## wurtzite aluminum nitride, Sb-for-Al substitution (SbAl), defects of charge +2, no scattering by free electrons or holes, mean over crystal directions
PBEsol (partly with r2SCAN force constants) + T-matrix and Boltzmann transport results
remark: the same calculation in r2SCAN missed its lab check on dopants that give free carriers; the defect's scattering is probably a little low
lattice thermal conductivity at room temperature for a defect concentration of 1 × 10¹⁷ cm⁻³: 311 W/(m K)
phonon thermal conductivity at room temperature and a defect density of 1 × 10¹⁸ cm⁻³: 299 W/(m K)
κ_lat(300 K) at a defect concentration of 1×10¹⁹ cm⁻³: 238 W/(m K)
lattice thermal conductivity at room temperature for a defect concentration of 1 × 10²⁰ cm⁻³: 116 W/(m K)
κL at room temperature with 1 × 10²¹ defects/cm³: 33.9 W/(m K)

## 3C-SiC [F-43m], F on C's site, charge +1, F relaxed off the site, no free-carrier scattering
r2SCAN + T-matrix and Boltzmann transport results
remark: this method missed its lab check on dopants that give free carriers; the defect's scattering is probably a little low; may not be converged in the phonon mesh; rough, as it's largely extrapolated to long waves; its structure depends on the supercell's size
κL at room temperature with 1 × 10²¹ defects/cm³: 85.8 W/(m K)